Computed values

compound  case  theory  E_kin,⊥(MoF) at t = 144.28 fs [eV]  E_kin,⊥(MoF) at t = 185.59 fs [eV]  E_kin,⊥(MoF) at t = 240.6 fs [eV]
clean Mo(110) surface after addition of 1.2 F/nm²  recoil ejection of MoF from the surface, collective kick of the MoF unit (shared ligands in) along the surface normal, outward, 10 Mo–Mo and 2 F–Mo bonds to the surface, Mo at −1.48 Å relative to the highest atom, 0.84 nm² cell, 0 K, one 9.008 eV trajectory  r2SCAN molecular dynamics  1.07  0.63  0.40